First-principles data

One impact of a neutral 25 eV Ar atom on Si(111), with one CH3 on each top Si atom (incident along the normal, on a line that passes 1.03 Å from H 2.3 Å above the top and 1.30 Å from H 2.3 Å above the top, slab at 0 K) was studied in r2SCAN molecular dynamics (remark: not checked against measurements; a longer run might end differently; one trajectory, not a mean), where its relaxed argon depth below the host's highest atom, negative above it, for the atom that stays equals 1.5 angstrom, its distance from the Ar that stays to the nearest Si atom (after relaxing) equals 2.53 Å, its post-relaxation number of broken bonds between the remaining slab atoms equals 0.00 and its bond formation count in the slab between the remaining atoms, after relaxing equals 0.00.